Simulation summary

[ωB97M-V/SMD//B3LYP-D4] second transition state in the aqueous cleavage of the Si-O bond of Si(NH2)3-OSiH3 (a cluster model of silicon oxynitride) by HF with H3PO4, 3 further explicit waters, etchant at 1 mol/L, its parts already together, associative path; at this point: H transfer: Si–O(leaving group) Wiberg bond index = 0.71, IAO partial charge of the central Si = 1.83 e, IAO atomic charge on the departing O atom = -1.01 e